DFT results

Crystal	Space group	System	Theory	Remark	Result
Sc2Rh4InAl	P4/mmm	-	BEEF-vdW	-	density of states within about 0.4 eV of the Fermi level 0.342 states/eV per atom
Ag3AsO4	P-43n	aluminum dopant on an arsenic site, substituted fraction x = 1/4	DFT-HSE06	-	density of states within about 0.4 eV of the Fermi level 0.315 states/eV per atom
Ba2SmCu3O6	P4/mmm	-	DFT-r2SCAN	-	density of states within about 0.4 eV of the Fermi level 0.579 states/eV per atom; spin polarisation near the Fermi level 39.50 %; largest spin moment on one atom 4.885 μB
Ta3Nb2Pt	Cmmm	-	DFT-r2SCAN	-	density of states within about 0.4 eV of the Fermi level 0.759 states/eV per atom
Hf4S3Se3Te2	P3m1	neutral Hf vacancy (site 3 of 4), 36-atom cell	DFT (LDA)	-	density of states within about 0.4 eV of the Fermi level 0.140 states/eV per atom
NbPd4	I4/m	neutral missing niobium atom, 40 atoms per supercell	DFT-HSE06	-	density of states within about 0.4 eV of the Fermi level 0.528 states/eV per atom
Ag2IrF6	P-31m	cobalt dopant on a silver site, substituted fraction x = 1/6	N12	-	density of states within about 0.4 eV of the Fermi level 0.634 states/eV per atom; spin polarisation near the Fermi level -45.65 %; net spin moment of the cell 5 μB; largest spin moment on one atom 2.588 μB
Nb2Pt9Au	P4/mmm	neutral missing platinum atom (site 4 of 4), 24 atoms per supercell	MVS	-	density of states within about 0.4 eV of the Fermi level 0.473 states/eV per atom
Ti2NbSb	P4/mmm	-	DFT-HSE06	-	density of states within about 0.4 eV of the Fermi level 0.571 states/eV per atom; shear modulus (Hill average) 81.37 GPa; Young's modulus (Hill average) 206.0 GPa; elastic constant C11 234.4 GPa; elastic constant C12 110.5 GPa; elastic constant C13 81.49 GPa
LaPdZn	P31m	hafnium dopant on a lanthanum site, substituted fraction x = 1/9	DFT-r2SCAN	-	density of states within about 0.4 eV of the Fermi level 0.652 states/eV per atom
HfZr2Ti5N8	R3m	carbon dopant on a nitrogen site (site 3 of 8), with 4.17% carbon	DFT-HSE06	-	density of states within about 0.4 eV of the Fermi level 0.290 states/eV per atom
Hf8C5N3	R-3m	neutral C vacancy (site 1 of 3), 32-atom cell	DFT-PBEsol	-	density of states within about 0.4 eV of the Fermi level 0.230 states/eV per atom
Li3MgW2Pd18	I4mm	-	TASK	-	density of states within about 0.4 eV of the Fermi level 0.703 states/eV per atom
1T-VSe2	P-3m1	aluminum dopant on a vanadium site, substituted fraction x = 1/9	DFT-r2SCAN	-	density of states within about 0.4 eV of the Fermi level 0.501 states/eV per atom; spin polarisation near the Fermi level 65.34 %; net spin moment of the cell 8.153 μB; largest spin moment on one atom 1.379 μB
Zr3Ti3NiSb2	P31m	-	DFT (LDA)	-	density of states within about 0.4 eV of the Fermi level 1.059 states/eV per atom
ZrMoSeTe3	P3m1	phosphorus dopant on a tellurium site (site 3 of 3), substituted fraction x = 1/12	rVV10	-	density of states within about 0.4 eV of the Fermi level 0.409 states/eV per atom
TiNb3MoNi	I4/mmm	-	DFT-HSE06	-	density of states within about 0.4 eV of the Fermi level 0.693 states/eV per atom
NaCrF6	Fm-3m	strontium dopant on a sodium site, substituted fraction x = 1/4	DFT-r2SCAN	doubtful: the run may have ended in a false, metastable or unconverged electronic or spin state	density of states within about 0.4 eV of the Fermi level 0.396 states/eV per atom
FeMn2S4	Cm	Zn substituting for Mn (6-fold site), 1 in 8	DFT-HSE06	-	density of states within about 0.4 eV of the Fermi level 0.066 states/eV per atom; spin polarisation near the Fermi level 17.46 %; net spin moment of the cell 1 μB; largest spin moment on one atom 4.434 μB
Mo2IrRh	Pmm2	-	DFT-PBEsol	-	density of states within about 0.4 eV of the Fermi level 0.751 states/eV per atom
Mg5IrPd4	P4/mmm	copper dopant on an iridium site, substituted fraction x = 1/4	DFT-PBEsol	-	density of states within about 0.4 eV of the Fermi level 0.297 states/eV per atom
Pt3In2	P63/mmc	-	r²SCAN+rVV10	-	density of states within about 0.4 eV of the Fermi level 0.216 states/eV per atom
Pd2NiSn4	R-3m	antimony dopant on a tin site (7-fold site), substituted fraction x = 1/16	rev-vdW-DF2	-	density of states within about 0.4 eV of the Fermi level 0.400 states/eV per atom
Sn3Ge4Si5	Cm	neutral Sn vacancy (next to 2 Ge and 2 Si), 24-atom cell	r²SCAN+SOC	-	density of states within about 0.4 eV of the Fermi level 0.175 states/eV per atom
Nb3CN2	P21	-	DFT-HSE06	-	density of states within about 0.4 eV of the Fermi level 0.276 states/eV per atom
SrPd4Bi2	I4/mcm	-	DFT-r2SCAN	-	density of states within about 0.4 eV of the Fermi level 0.495 states/eV per atom
MAX-phase Nb2GaC	-	zinc dopant on a gallium site, substituted fraction x = 1/8	vdW-DF-cx	-	density of states within about 0.4 eV of the Fermi level 0.407 states/eV per atom
Ga2AlNAs2	Cm	neutral missing aluminum atom, 36 atoms per supercell	DFT-r2SCAN	-	density of states within about 0.4 eV of the Fermi level 0.202 states/eV per atom
Sr2Mg4InGe3	P-4m2	neutral missing germanium atom (4-fold site), 30 atoms per supercell	r²SCAN+D3(BJ)	-	density of states within about 0.4 eV of the Fermi level 0.247 states/eV per atom
Au2GeSb	R-3m	neutral missing gold atom, 28 atoms per supercell	HISS	-	density of states within about 0.4 eV of the Fermi level 0.367 states/eV per atom
H-phase Ti2AlC	-	magnesium dopant on a titanium site, substituted fraction x = 1/16	DFT-r2SCAN	-	density of states within about 0.4 eV of the Fermi level 0.402 states/eV per atom
Ru2Pt3	R-3m	Pd substituting for Pt (next to 12 Pt), 1 in 21	HISS	-	density of states within about 0.4 eV of the Fermi level 0.772 states/eV per atom